Computed values

Formula & Space group & Case & Functional & Remark & Result \\
\hline
interstitial H in amorphous In-Ga oxide (In:Ga = 1:1) & - & 180-atom sample no. 2 & HSE06 + transition-state theory with r2SCAN prefactors & a learned potential made the glass; the activation energy is too high, to judge by measurements & log10 of the defect diffusion coefficient in cm²/s for charge state +1 at 100 °C -18.2; log10 of the defect diffusion coefficient in cm²/s for charge state +1 at 200 °C -14.6 \\
isolated Mn adatom on Ir(111) under 1.5% biaxial compressive strain & - & - & transition-state theory on PBEsol with r2SCAN+rVV10's prefactor & not checked against measurements & k_hop per path along the easiest direction (T = 25 °C) 1.4e+09 s⁻¹; k_hop per path along the easiest direction (T = 100 °C) 6.2e+09 s⁻¹; k_hop per path along the easiest direction (T = 250 °C) 3.4e+10 s⁻¹; k_hop per path along the easiest direction (T = 400 °C) 8.8e+10 s⁻¹ \\
aqueous-phase reaction between H2O and Si(OH)3(OGeF3) forming Si(OH)4 and GeF3(OH) & - & un-ionized molecules at 1 M in pure water, without explicit solvation & ωB97M-V/SMD//B3LYP-D4 & checked against only a few measurements & reaction Gibbs energy ΔrG at 25 °C -10.5 kJ/mol; electronic energy of reaction 7.1 kJ/mol \\
the reaction AlH(CH3)2* → AlH(CH3)* + CH3* on Al/Ni-terminated NiAl(110) precovered with 1.2 iPr-amd per nm² & - & 1.64 nm² cell, iPr-amd: N,N'-diisopropylacetamidinate & rev-vdW-DF2 & this method puts whole depositions too far uphill & reaction energy for separately adsorbed reactants and products 0.24 eV \\
polar orthorhombic (Pca21) HfO2 with Al on 3.12% of the cation sites and P on 3.12% of the cation sites & - & stress-free, one quasi-random Hf30AlPO64 cell, uniform polarization reversal through the tetragonal structure & DFT (r2SCAN) & not checked against measurements; a more distorted form of the stress-free polar phase is lower; the tetragonal structure is distorted & polarization reversal barrier 50.9 meV per formula unit; relative energy of the reversed state (initial state = 0, dopants not redistributed) -10.7 meV per formula unit; switched charge density along c divided by two (Ps) 42.2 μC cm⁻² \\
RuO2 & P4_2/mnm, tetragonal & chlorine in an interstitial position (Cl_i), Cl on the O site with the host atom pushed off it, p(Cl2) = 1 bar, assuming no compound formation & PBEsol on rescaled r2SCAN geometries & not checked against measurements; run without spin, though r2SCAN would give the crystal moments & log₁₀ solubility of Cl (Cl/host atomic ratio) at 100 °C -72.4; log₁₀ solubility of Cl (Cl/host atomic ratio) at 400 °C -42.2; log₁₀ solubility of Cl (Cl/host atomic ratio) at 800 °C -28.2 \\
non-crystalline GeS2 & - & reaction Ge-S + NH3 → Ge-NH2 + H-S of one molecule with one Ge-S bond, product of attack on Ge with 3 S ligands, at one bond of length 2.15 Å selected for a low TS, leaving S attached to 2 Ge at 105° relative to the bond & r2SCAN+rVV10 & a learned potential made the glass; other bonds change too & separation between the Ge under attack and the departing S 3.60 Å; Ge–N_mol distance at the attacked Ge 1.82 Å; distance between the attacking molecule's nitrogen and the transferring hydrogen 3.62 Å; r(leaving S···transferred H) 1.35 Å \\
gaseous AlMe2(OtBu) & - & name: (tert-butoxo)dimethylaluminium & binary-encounter-Bethe (BEB) theory on G0W0 levels//ωB97X-D3(BJ) & not checked against measurements & σ_ion (total, electron impact, 70 eV) 23.0 Å²; σ_ion (total, electron impact, 100 eV) 22.2 Å²; σ_ion (total, electron impact, 200 eV) 17.5 Å²; σ_ion (total, electron impact, 500 eV) 10.2 Å²; σ_ion (total, electron impact, 1000 eV) 6.15 Å² \\
diffusion of the pair of substitutional P and a vacancy on Rh sites along the Σ3 (111)[1-10] symmetric tilt grain boundary in CsCl-type RhAl & - & - & DFT-PBEsol & not checked against measurements & migration barrier along [1-10] 1.82 eV; migration barrier along [11-2] 1.82 eV; minimum migration barrier over directions, relative to the bulk value -1.67 eV; migration barrier in the easiest direction minus the bulk's, plus the segregation energy -3.98 eV \\
zinc blende BN & - & titanium replacing boron (Ti_B), charge 0, spin 1/2, about D2d symmetry, nucleus: Ti with 4 N at 1.85 Å, part of the defect and with the most spin & r2SCAN on HSE06 geometries & transition-metal guests' couplings missed their lab check; much of the isotropic part may be the PAW potential's error; the orbital term is left out, and may be large; in a test radical the isotropic part was over 25% off the all-electron value & ⁴⁷Ti isotropic hyperfine coupling constant 30.8 MHz \\
Ge dangling bond (backed by three Ge) with added F near the interface of GeO2 on Ge(001) (model 2) & - & located in Ge, interface 2 at a distance of 0.0 Å & HISS & one site in one model; shallow levels aren't counted; a lower structure may be missing & most stable charge state over the full Ge bandgap 0.00 e \\
(01-12) GaF3 at the fivefold site & - & ligand transfer F* + HBr → Br* + HF, which hands Br to a top Ga atom (originally bonded to 5 F), surface unit cell of 2.01 nm² & rev-vdW-DF2//r2SCAN+rVV10 & not checked against measurements & reaction energy at infinite separation of both reactants and products -0.26 eV; energy change from the separated reactants to the products as adsorbed, desorption not included -1.45 eV; E_des of the gaseous product 1.19 eV \\
Pt2Si & I4/mmm, tetragonal & isolated 1.22 nm thick (112) slab, number of atomic layers N = 6 & PBEsol on rescaled r2SCAN geometries & - & density of states at the Fermi level 0.285 states/(eV atom) \\
Y2O3 (bulk) & Ia-3 & etch reaction 1/2 Y2O3(s) + 3 CH3SH(g) → Y(SCH3)3(g) + 1.5 H2O(g) & RPBE//r2SCAN+rVV10 & only r2SCAN+rVV10 has a lab check's verdict & energy change of the overall reaction per etched atom 2.89 eV \\
Ag at the coincidence interface of Ru(0001) with N-terminated TiN(111) & - & most stable site, one solute atom per 1.01 nm², matched at 16:13 surface cells, rotated by 13.9°, TiN strained by 0.3% and 0.3% & DFT (r2SCAN) & an idealized interface, with no sites tried inside the TiN & distance between the silver solute and its closest nitrogen neighbor 2.38 Å; distance between the silver solute and its closest ruthenium neighbor 2.68 Å; distance between the silver solute and its closest titanium neighbor 3.02 Å; net atomic charge of the Ag solute (Bader) 0.18 e; Voronoi volume VV of solute Ag 13.6 Å³ \\
reactant-side complex (gas-phase ligand exchange, MoH3Cl + AlH3 → MoH4 + AlH2Cl) & - & triplet spin state & PW6B95-D3(BJ)//ωB97X-D3(BJ) & not checked against measurements & relative enthalpy at 298 K (vs. separated reactants) -169.4 kJ/mol \\